First-principles data

optB88-vdW//rev-vdW-DF2 gives the reaction CCHCHCCCHO* + O* → CCHCHCCCO* + OH* on the Mo(111) surface (remark: the same calculation in rev-vdW-DF2 missed its lab check) an activation barrier from the separately adsorbed reactants of 1.43 eV.

r2SCAN+rVV10//rev-vdW-DF2 gives the reaction RuF5* + Si* → RuF4* + SiF* on the Ru(0001) surface (remark: the same calculation in rev-vdW-DF2 missed its lab check) an activation barrier from the separately adsorbed reactants of 0.66 eV.